Computed values

r2SCAN+rVV10 predicts that HgSnBi2 (R3m) has a theoretical energy band gap of 0.0 eV.